* MnAc2O2Se2 [P-1], neutral O self-interstitial, calculated in a cell of 28 atoms: RS-DDH computed widest gap near the Fermi level 2.623 eV, computed gap between filled and empty levels 2.623 eV, net spin moment of the cell 0.000 μB, largest spin moment on one atom 4.197 μB
* W2C [Pbcn], P substituting for C, 1 in 8: SCAN+rVV10 (remark: doubtful: it includes the strain energy of another functional's geometry) substitution energy 2.36 eV